First-principles data

Q: What does r2SCAN give for Sc5TiPd6 (Immm, No. 71)?
A: The interband ε_2 at 0.5 eV is 40, the interband ε_2 at 0.75 eV is 19, the interband ε_2 at 1 eV is 21, the interband ε_2 at 1.25 eV is 16, the interband ε_2 at 1.5 eV is 11 and the interband ε_2 at 2 eV is 5.8.

Q: What does r2SCAN give for URu2Si2 (I4/mmm, No. 139)?
A: The interband ε_2 at 0.5 eV is 30, the interband ε_2 at 0.75 eV is 31, the interband ε_2 at 1 eV is 28, the interband ε_2 at 1.25 eV is 26, the interband ε_2 at 1.5 eV is 21 and the interband ε_2 at 2 eV is 19.

Q: What does r2SCAN give for TbCo3B2 (P6/mmm)?
A: The interband ε_2 at 0.5 eV is 50, the interband ε_2 at 0.75 eV is 37, the interband ε_2 at 1 eV is 32, the interband ε_2 at 1.25 eV is 32, the interband ε_2 at 1.5 eV is 28 and the interband ε_2 at 2 eV is 21.

Q: What does r2SCAN give for ordered Sr0.5Ca0.5Zn (Amm2, No. 38)?
A: The interband ε_2 at 3 eV is 3.3 and the interband ε_2 at 5 eV is 3.4.

Task: estimate the r2SCAN result for La8AgIn2 (Immm, No. 71).
Answer: interband ε_2 at 3 eV 10 and interband ε_2 at 5 eV 4.6

Q: What does r2SCAN give for SrRhC2 (Amm2)?
A: The interband ε_2 at 0.5 eV is 0.02, the interband ε_2 at 0.75 eV is 0.07, the interband ε_2 at 1 eV is 0.33, the interband ε_2 at 1.25 eV is 4.2, the interband ε_2 at 1.5 eV is 8.0 and the interband ε_2 at 2 eV is 14.

Q: What does r2SCAN give for Ca3Rh7Zn2 (R-3m, No. 166)?
A: The interband ε_2 at 0.5 eV is 78, the interband ε_2 at 0.75 eV is 62, the interband ε_2 at 1 eV is 66, the interband ε_2 at 1.25 eV is 57, the interband ε_2 at 1.5 eV is 35 and the interband ε_2 at 2 eV is 23.

Q: What does r2SCAN+rVV10 give for Au4InBi2Sb (I4/mmm, No. 139)?
A: The interband ε_2 at 0.5 eV is 128, the interband ε_2 at 0.75 eV is 78, the interband ε_2 at 1 eV is 47, the interband ε_2 at 1.25 eV is 32, the interband ε_2 at 1.5 eV is 28 and the interband ε_2 at 2 eV is 18.

Task: estimate the r2SCAN result for L12 Fe3Ga.
Answer: interband ε_2 at 0.5 eV 26, interband ε_2 at 0.75 eV 46, interband ε_2 at 1 eV 61, interband ε_2 at 1.25 eV 48, interband ε_2 at 1.5 eV 49 and interband ε_2 at 2 eV 25

Task: estimate the r2SCAN result for MgHfRuIr (F-43m, No. 216).
Answer: interband ε_2 at 3 eV 13 and interband ε_2 at 5 eV 14

Q: What does r2SCAN give for TiIr2Ga2 (Pmmn, No. 59)?
A: The interband ε_2 at 0.5 eV is 55, the interband ε_2 at 0.75 eV is 30, the interband ε_2 at 1 eV is 17, the interband ε_2 at 1.25 eV is 20, the interband ε_2 at 1.5 eV is 26 and the interband ε_2 at 2 eV is 24.

Q: What does r2SCAN give for La5YCu6 (Immm, No. 71)?
A: The interband ε_2 at 3 eV is 9.3 and the interband ε_2 at 5 eV is 8.1.

Task: estimate the r2SCAN result for CeRh2B2C (I4/mmm).
Answer: interband ε_2 at 3 eV 14 and interband ε_2 at 5 eV 6.7

Task: estimate the r2SCAN result for Hf3PN6 (Cmc2_1, No. 36).
Answer: interband ε_2 at 3 eV 1.4 and interband ε_2 at 5 eV 5.1

Q: What does r2SCAN+rVV10 give for Ca2As (I4/mmm)?
A: The interband ε_2 at 0.5 eV is 2.9, the interband ε_2 at 0.75 eV is 3.0, the interband ε_2 at 1 eV is 2.8, the interband ε_2 at 1.25 eV is 3.0, the interband ε_2 at 1.5 eV is 4.1 and the interband ε_2 at 2 eV is 4.7.

Q: What does r2SCAN give for Mg4ZnSn (R-3m, No. 166)?
A: The interband ε_2 at 0.5 eV is 65, the interband ε_2 at 0.75 eV is 32, the interband ε_2 at 1 eV is 16, the interband ε_2 at 1.25 eV is 10, the interband ε_2 at 1.5 eV is 7.3 and the interband ε_2 at 2 eV is 5.9.